ReOs3 (P63/mmc, hexagonal) by isotropic Eliashberg theory in PBEsol => superconducting critical temperature Tc from the isotropic Eliashberg equations 0.1 K
Ti2Os (Cmcm, orthorhombic) by isotropic Eliashberg theory in PBEsol => superconducting critical temperature Tc from the isotropic Eliashberg equations 0.7 K
ZrCu2Hg (Fm-3m, cubic) by isotropic Eliashberg theory in PBEsol => superconducting critical temperature Tc from the isotropic Eliashberg equations 0.0 K
Nb2CuZn3 (R-3m, rhombohedral) by isotropic Eliashberg theory in r²SCAN => superconducting critical temperature Tc from the isotropic Eliashberg equations 0.1 K